Calculated properties

Compound & Symmetry & Functional & Atomic volume [Å^3/atom] \\
\hline
rhombohedral Hg$_4$Se$_3$Te & R-3m & HISS & 24 \\